Computed values

BiSbTa2Se8, free-standing 2D crystal by DFT (PBEsol) (remark: doubtful: the cell and its end members may not have kept one structure) => alloy formation energy referenced to the corresponding SbTaSe4 and BiTaSe4 sheets 2.186 meV atom⁻¹